crystal & system & functional & remark & result \\
\hline
clean Rh(111) surface & etch step CHF3(g) → CHF2 (on 1 Rh) + F (on 1 Rh) (CHF3 breaking its C-F bond), 0.99 nm² surface cell & r2SCAN+rVV10 & r2SCAN+rVV10's magnetism here may be an artefact & F-C separation at the saddle point (bond broken in the reaction) 2.33 Å; lower limit of the imaginary vibrational frequency at the transition state 112 1/cm \\
bare Cu(100) & etch step CHF3(g) → CHF2 (on 1 Cu) + F (on 3 Cu) (CHF3 breaking its C-F bond), 1.01 nm² cell & r2SCAN+rVV10 & - & F-C separation at the saddle point (bond broken in the reaction) 2.10 Å; lower limit of the imaginary vibrational frequency at the transition state 315 1/cm \\
clean Mo(110) surface & etch step CHF3(g) → CHF2 (on 3 Mo) + F (on 3 Mo) (CHF3 breaking its C-F bond), 1.12 nm² surface cell & r2SCAN+rVV10 & - & F-C separation at the saddle point (bond broken in the reaction) 1.93 Å; lower limit of the imaginary vibrational frequency at the transition state 484 1/cm \\
bare β-Si3N4(0001) & etch step CH2F2(g) → CH2F (on 1 N) + F (on 1 Si) (CH2F2 breaking its C-F bond), 1.50 nm² cell & r2SCAN+rVV10 & the surface is metastable, as it has a lower form & scissile F–C bond length in the transition structure 2.36 Å \\
bare GaN(10-10) slab & etch step CHF3(g) → CF2 (near the surface, with no covalent bond to it) + F (on 1 Ga) + H (on 1 N) (CHF3 breaking its C-F bond), 0.99 nm² surface cell & r2SCAN+rVV10 & - & scissile F–C bond length in the transition structure 1.73 Å; lower limit of the transition-state imaginary vibrational frequency 765 1/cm \\
(110)-oriented rutile TiO2 with a bare surface & etch step CH3F(g) → CH3 (on 1 O) + F (on 1 Ti) (CH3F breaking its C-F bond), 1.15 nm² surface cell & r2SCAN+rVV10 & sensitive to the slab's thickness & F-C separation at the saddle point (bond broken in the reaction) 1.98 Å; lower limit of the imaginary vibrational frequency at the transition state 630 1/cm \\
bare NiSi(010), in the setting Pnma, whose b is the shortest axis & etch step CHF3(g) → CHF2 (on 1 Si) + F (on 1 Si) (CHF3 breaking its C-F bond), 1.13 nm² cell & r2SCAN+rVV10 & a structure isn't fully relaxed; the surface is metastable, as it has a lower form & F-C separation at the saddle point (bond broken in the reaction) 1.90 Å; lower limit of the imaginary vibrational frequency at the transition state 339 1/cm \\
clean amorphous InGaZnO4 surface & etch step CH3F(g) → CH3 (on 1 O) + F (on 1 In and 1 Zn) (CH3F breaking its C-F bond), 1.16 nm² surface cell & r2SCAN+rVV10 & one patch of a glass that a learned potential made & F-C separation at the saddle point (bond broken in the reaction) 2.01 Å; lower limit of the imaginary vibrational frequency at the transition state 482 1/cm \\
clean Ir(111) surface & etch step CHF3(g) → CHF2 (on 1 Ir) + F (on 1 Ir) (CHF3 breaking its C-F bond), 1.02 nm² surface cell & r2SCAN+rVV10 & a structure isn't fully relaxed & F-C separation at the saddle point (bond broken in the reaction) 2.13 Å; lower limit of the imaginary vibrational frequency at the transition state 467 1/cm \\
bare Ru(0001) & etch step CF4(g) → CF3 (on 1 Ru) + F (on 3 Ru) (CF4 breaking its C-F bond), 1.01 nm² cell & r2SCAN+rVV10 & - & F-C separation at the saddle point (bond broken in the reaction) 2.00 Å; lower limit of the imaginary vibrational frequency at the transition state 342 1/cm \\